Simulation summary

| formula | system | theory | remark | result |
|---|---|---|---|---|
| α-cristobalite SiO$_2$(101) surface with 4.9 single silanol groups per nm² | O atom (in a molecule with no bond to the surface; bonded to C; accepting 2 H bonds from O) of intact adsorbed HCOOH, coverage 0.61 per nm² | r2SCAN ΔSCF on r2SCAN+rVV10 geometries | not checked against measurements | core-level O 1s binding-energy shift (relative to O bonded to C in gaseous HCOOH) -0.15 eV; initial-state part of the O 1s shift (relative to O bonded to C in gaseous HCOOH) 0.92 eV; final-state (screening) part of the O 1s shift (relative to O bonded to C in gaseous HCOOH) -1.07 eV |
| Cu(111) (clean surface) | O atom (in C3H9GeO3; bonded to C and Ge) of reacted Ge(OMe)4 (split into C3H9GeO3 (on Cu) and CH3O (on Cu)), coverage 1.14 per nm² | RPBE ΔSCF on r2SCAN+rVV10 geometries | not checked against measurements; other products may be lower | core-level O 1s binding-energy shift (relative to O bonded to C and Ge in gaseous Ge(OMe)4, after adding the adsorbate-free surface's work function) -1.65 eV |